DFT results

According to DFT-PBEsol, Ga substituting for Si (site 6 of 9) in GeSi3 (Cm) (1 in 18) has an a of 20.29 Å, a unit-cell edge length b of 3.880 Å, a c-axis length of 6.697 Å, a ⟨d⟩ from the doped site to its 4 NNs of 2.396 Å and an atomic volume change ΔΩ/Ω0 of 0.493 %.
At the DFT (LDA) level, orthorhombic GeSiSn2 (Pmm2, No. 25) shows an a of 4.190 Å, a unit-cell edge length b of 4.250 Å, a c-axis length of 6.044 Å, a ρ of 5.217 g/cm^3, a mean nearest-neighbour distance of 2.528 Å and an average nearest-neighbor distance around Sn (CN = 4) of 2.670 Å.
At the DFT-PBEsol level, orthorhombic Ge2NiTi (Pmn21, No. 31) shows an a of 3.872 Å, a unit-cell edge length b of 5.763 Å, a c-axis length of 5.123 Å, a ρ of 7.315 g/cm^3, a mean nearest-neighbour distance of 2.442 Å and a minimum interatomic distance of 2.403 Å.
At the DFT-r2SCAN level, C substituting for B (site 2 of 3) in MoB2 (P63/mmc) (3.12% C) shows an a of 3.004 Å, a c-axis length of 13.96 Å, a ⟨d⟩ from the doped site to its 3 NNs of 1.687 Å and an atomic volume change ΔΩ/Ω0 of -0.304 %.
According to DFT-PBEsol, rhombohedral C3Nb2Ta2 (R3m, No. 160) has an a of 3.110 Å, a c-axis length of 30.52 Å, a ρ of 11.38 g/cm^3, a mean nearest-neighbour distance of 2.184 Å and a minimum interatomic distance of 2.137 Å.
According to DFT (LDA), Y2Ni2SiTe (R3m) has an a of 4.288 Å, a c-axis length of 21.30 Å, a ρ of 6.624 g/cm^3, a mean nearest-neighbour distance of 2.558 Å and a minimum interatomic distance of 2.448 Å.
At the DFT-PBEsol level, C substituting for N (next to 1 Nb and 3 Ti) in NbTiN2 (P3m1) (12.5% C) shows an a of 3.216 Å, a c-axis length of 5.578 Å, a ⟨d⟩ from the doped site to its 4 NNs of 2.027 Å and an atomic volume change ΔΩ/Ω0 of 1.359 %.
According to DFT-PBEsol, Ga substituting for Al in Ti4AlC2Sb (P-6m2) (1 in 4) has an a of 3.117 Å, a c-axis length of 13.38 Å, a ⟨d⟩ from the doped site to its 12 NNs of 2.985 Å and an atomic volume change ΔΩ/Ω0 of -0.259 %.
At the DFT-PBE level, Co substituting for Ni in FeNi4 (C2/m) (1 in 24) shows an a of 7.897 Å, a unit-cell edge length b of 3.542 Å, a c-axis length of 5.583 Å, a ⟨d⟩ from the doped site to its 12 NNs of 2.497 Å and an atomic volume change ΔΩ/Ω0 of 0.011 %.
At the DFT-r2SCAN level, C substituting for N (site 7 of 8) in SnGe3Si2N8 (Pm) (1 in 16) shows an a of 7.992 Å, a unit-cell edge length b of 3.085 Å, a c-axis length of 8.111 Å, a ⟨d⟩ from the doped site to its 3 NNs of 1.891 Å and an atomic volume change ΔΩ/Ω0 of 1.296 %.
At the DFT-r2SCAN level, monoclinic Ge4Se2SnTe3 (Cm, No. 8) shows an a of 7.781 Å, a unit-cell edge length b of 4.149 Å and a c-axis length of 17.02 Å.
According to DFT-PBE, Ti3MoRuCo (P4mm) (under +0.5% of biaxial strain in the (001) plane) has an a of 3.093 Å and a c-axis length of 9.195 Å.